Simulation summary

Task: estimate the DD-PBE0 on HSE06 geometries result for Si on In's site next to interstitial O in bixbyite In2O3 [Ia-3] (charge +2, spin 1/2, on the In site with 6 O at a mean 2.19 Å, about C1 symmetry, nucleus: In with 6 O at 2.10 to 2.31 Å, 3.22 Å from the atom with the most spin).
Answer: ¹¹⁵In nuclear quadrupole coupling constant 203 MHz and spin density integrated over the atom's Voronoi cell 0.001 electrons

Task: estimate the DD-PBE0 on HSE06 geometries result for the F_{i}-Al_{Ga} complex in monoclinic IGZO [P2/m] (Ga and Zn ordered in rows, charge +2, spin 3/2, about C1 symmetry, nucleus: In with 6 O at 2.13 to 2.27 Å, 3.31 Å from the atom with the most spin) (remark: the sign means little, as η is near 1).
Answer: ¹¹⁵In nuclear quadrupole coupling constant -148 MHz